{"compound": "Zr2Cu3AgSi4", "space_group": "C222, orthorhombic", "method": "PBEsol", "remark": "doubtful: it relaxed to a cell whose proportions differ from the given one's by over 8%", "formation energy [eV per atom]": -0.45}
{"compound": "Pd14AuBi", "space_group": "P4/mmm, tetragonal", "system": "neutral palladium vacancy (V(Pd)) (site 5 of 5), 32-atom cell, chemical potentials of the pure elements", "method": "PBEsol", "formation enthalpy [eV]": 1.21}
{"compound": "Al4Hf2ZrC6", "space_group": "R-3m, rhombohedral", "system": "neutral zirconium vacancy (V(Zr)), 52 atoms/cell", "method": "r²SCAN", "electronic DOS in a window of about ±0.4 eV centered on the Fermi energy [states/eV per atom]": 0.251}
{"compound": "ordered In0.625Ga0.375Se", "space_group": "Pm, monoclinic", "system": "sulfur replacing selenium (S(Se)) (site 8 of 8), 1 of 16 replaced", "method": "HSE06+D3(BJ)", "remark": "doubtful: it includes the strain energy of another functional's geometry", "substitution energy [eV]": -0.28}
{"compound": "Sr3CuPtO6", "space_group": "C2/c, monoclinic", "system": "niobium replacing platinum (Nb(Pt)), 1 of 4 replaced", "method": "HSE06", "remark": "not the ground state", "substitution energy [eV]": -6.20}
{"compound": "Nb2WCo9", "space_group": "P4/mmm, tetragonal", "method": "SG4", "electronic DOS in a window of about ±0.4 eV centered on the Fermi energy [states/eV per atom]": 0.974}
{"compound": "CoPdSb2", "space_group": "P-3m1, trigonal", "system": "(10-10) surface, 13.7 Å thick layer", "method": "HSE06", "work function φ [eV]": 4.72}
{"compound": "SrGa3Al4", "space_group": "P4/mmm, tetragonal", "system": "tin replacing aluminum (Sn(Al)), 1 of 16 replaced", "method": "HSE06", "remark": "doubtful", "substitution energy [eV]": 0.56}
{"compound": "chalcopyrite MgSiP2", "system": "tungsten replacing silicon (W(Si)), 1 of 10 replaced", "method": "HSE06", "lattice parameter a [angstrom]": 5.698, "unit-cell parameter c [angstrom]": 10.32, "average of the 4 shortest interatomic distances from the doping site [angstrom]": 2.308, "relative change in volume per atom [%]": 1.098}
{"compound": "ordered Hf0.5Zr0.5NbSi", "space_group": "I4mm, tetragonal", "method": "LDA", "theoretical energy gap [eV]": 0.00}
{"compound": "Pu2TaRh9", "space_group": "P-3m1, trigonal", "system": "(0001) surface, 20.4 Å thick layer", "method": "LDA", "specific surface energy [J/m2]": 2.18}
{"compound": "TaSn3S8", "space_group": "P-3m1", "system": "neutral Ta-on-Sn antisite (site 1 of 2), 36-atom cell, from the pure elements", "method": "rVV10", "formation enthalpy [eV]": -1.82}
{"compound": "Sc5Bi", "space_group": "Cmmm, orthorhombic", "system": "(010) surface, 20.9 Å thick layer", "method": "r²SCAN", "electronic DOS in a window of about ±0.2 eV centered on the Fermi energy [states/eV per atom]": 1.829}
{"compound": "Ni4CuSe8", "space_group": "F-43m, cubic", "method": "r2SCAN+rVV10", "formation energy [eV per atom]": -0.33}
{"compound": "Zr2PdAu", "space_group": "P4/mmm, tetragonal", "system": "mercury replacing gold (Hg(Au)), 1 of 8 replaced", "method": "SCAN+rVV10", "electronic DOS in a window of about ±0.4 eV centered on the Fermi energy [states/eV per atom]": 0.946}
{"compound": "MgAuZn2", "space_group": "I4/mmm, tetragonal", "method": "PET-MAD-S 1.6 (machine-learned potential)", "formation energy [eV per atom]": -0.28}